Calculated properties

r²SCAN+rVV10 predicts that a Co (0001) coating on Si2N2O (010) (sinoite structure) has a spacing of 1.57 Å.
r²SCAN+rVV10 predicts that the ThTe (100)/HfTe5 (010) interface has a work of separation of 2.70 J/m², a shortest distance across of 3.10 Å and a contact potential of -0.56 eV.